compound & symmetry & system & functional & margin from the conduction edge up to the lowest empty d level by G0W0 from r2SCAN+U [eV] \\
\hline
VTiO$_4$ & I4$_1$md & start: r²SCAN+U & spin-polarised G0W0 from r2SCAN+U & 0.00 \\